Calculated properties

DFT-r2SCAN run on MgZr3NiIr2Al2 (Amm2) finished: C11 = 179 GPa, C12 = 138 GPa, C13 = 128 GPa, C22 = 212 GPa, C23 = 90.9 GPa, C33 = 230 GPa
r²SCAN shifted to the HSE06 gap run on Zn2Ca2As3 (C2/m) finished: refractive index for 589 nm light polarised parallel to the b-axis = 3.56, refractive index at 589 nm for light polarized at 7° to a = 3.63, refractive index at 589 nm nearly normal to the ab plane = 4.09